First-principles data

Ag2ZnGeS2Se2 [Fmm2]
functional: B1WC
calculated electronic band gap: 1.03 eV

ZrNb2CN2 [Imm2]
functional: DFT-LDA
density of states within about 0.2 eV of the Fermi energy: 0.331 states/eV per atom

RbHS [Cmcm, No. 63], -2% isotropic strain within the (001) plane
functional: DFT-LDA
calculated electronic band gap: 2.86 eV

PtPdIn [C2/m, No. 12]
functional: HSE06 hybrid DFT
Debye temperature from elastic constants: 256.3 K

rhombohedral BaTiO3, +3% isotropic strain within the (10-10) plane
functional: PET-OMat-S (machine-learned potential)
strain energy: 7.948 meV/atom
mean biaxial stress (tension positive): 3.002 GPa

ScZrRh2 [Fm-3m, No. 225]
functional: AM05
formation energy: -0.85 eV/atom

SrZnSi [P63/mmc]
functional: DFT (PBEsol)
formation energy: -0.45 eV/atom

Cu2Ag5 [C2/m, No. 12]
functional: r2SCAN meta-GGA
mass per unit volume: 10.08 g/cm3
mean nearest-neighbour distance: 2.727 Å
a-axis length: 8.882 Å
lattice parameter b: 3.976 Å
unit-cell parameter c: 6.284 Å
β (conventional cell): 98.20 °

LaCuS2 [Pmma, No. 51]
functional: HSE06 hybrid DFT
lowest zone-center optical phonon frequency (negative if imaginary): 28.86 cm⁻¹

gamma′-Ni3Al, +1% uniaxial deformation along [001]
functional: r2SCAN meta-GGA
lowest zone-center optical phonon frequency (negative if imaginary): 216.2 cm⁻¹

Pb4SnTe5 [R-3m]
functional: rev-vdW-DF2
remark: without LO-TO splitting
highest Γ-point phonon frequency: 121 cm⁻¹

Li2CdGeSe2Te2 [Fmm2], +2% biaxial strain in the (010) plane, other dimensions held
functional: DFT (PBEsol)
remark: without LO-TO splitting
highest Γ-point phonon frequency: 350 cm⁻¹

Rh2Co4AlGa5 [I4/mmm]
functional: SevenNet-l3i5 (machine-learned potential)
volume: 12.7 Å³ per atom

CdZn3Hg2S5Se [Cm, No. 8], +2.4% isotropic strain within the (001) plane
functional: r2SCANh+SOC
calculated minimum direct band gap: 1.378 eV
strain energy: 9.365 meV/atom
mean biaxial stress (tension positive): 2.709 GPa

TiCo2In [Fm-3m, No. 225]
functional: DFT-LDA
density of states within about 0.2 eV of the Fermi energy: 0.688 states/eV per atom
Fermi-surface average of vF: 2.519 10⁵ m/s
spin polarisation in the vicinity of the Fermi level: 29.30 %
largest on-site spin moment: 0.499 μB

BiSbNb2O8 [I-4, No. 82]
functional: r2SCAN+D3(BJ)-ATM
volume: 12.9 Å³ per atom

Cs2MgTiTe4 [I-42m, No. 121]
functional: rMS-RPBEl
volume: 42.9 Å³ per atom

BaLa2Ru [R3m]
functional: HSE06 hybrid DFT
remark: doubtful
Fermi-surface average of vF: 3.020 10⁵ m/s

MgSiAsP [I2_12_12_1, No. 24]
functional: DFT (PBEsol)
bulk modulus B: 69 GPa

RhIn2 [Cmc2_1, No. 36], +1.5% uniaxial deformation along [001]
functional: MS-B86bl
calculated electronic band gap: 0.00 eV

ordered Cd0.25Zn0.75O [Amm2, No. 38]
functional: DFT (PBEsol)
lowest zone-center optical phonon frequency (negative if imaginary): 37.11 cm⁻¹
κl,avg (300 K): 7.316 W/mK
average κL at 300 K (isotopically pure): 7.537 W/mK

In2GaAs3 [P3m1]
functional: r2SCAN meta-GGA
volume: 26.6 Å³ per atom

LiBaBi [P6_3/mmc, No. 194]
functional: DFT (PBEsol)
calculated electronic band gap: 0.43 eV

SrCaSb [I4/mmm, No. 139], under an applied pressure of 2 GPa
functional: BEEF-vdW
remark: without LO-TO splitting
highest Γ-point phonon frequency: 217 cm⁻¹

TiMo2S4Se2 [P-3m1, No. 164]
functional: r2SCAN+rVV10
density of states within about 0.2 eV of the Fermi energy: 0.400 states/eV per atom
isotropic shear modulus μ (Hill approximation): 31.88 GPa
E_Hill: 77.11 GPa
elastic modulus C11: 154.6 GPa
elastic modulus C12: 13.21 GPa
elastic modulus C13: 20.73 GPa

Ba2Ca4Se5S [C2]
functional: PBEsol+D3(BJ)
remark: doubtful
electron effective mass m*: 0.39 m₀

ordered Sc0.2Al0.8N [I-4m2, No. 119]
functional: r2SCAN meta-GGA
remark: without LO-TO splitting
highest Γ-point phonon frequency: 839 cm⁻¹

CoPdAgIn [Pmmm, No. 47]
functional: DFT (PBEsol)
remark: doubtful: it relaxed to a cell whose proportions differ from the given one's by over 8%
magnetization M: 0.26 μB per atom

Ti2TaNi [P4/mmm, No. 123]
functional: PET-OMat-S (machine-learned potential)
lowest zone-center optical phonon frequency (negative if imaginary): 108.2 cm⁻¹

B2 PdAl [Pm-3m]
functional: SG4
density of states within about 0.2 eV of the Fermi energy: 0.318 states/eV per atom
Fermi-surface average of vF: 10.37 10⁵ m/s

SrCuO2 [Cmcm, No. 63], [010]–[001] shear strain: +3.6%
functional: r2SCAN+D3(BJ)
density of states within about 0.2 eV of the Fermi energy: 0.167 states/eV per atom
strain energy: 4.546 meV/atom
tangential stress: 2.880 GPa

Nb9Fe2Ru [C2/m, No. 12]
functional: DFT (PBEsol)
avg. distance from Ru to its 8 NNs: 2.753 Å
avg. distance from Fe to its 8 NNs: 2.734 Å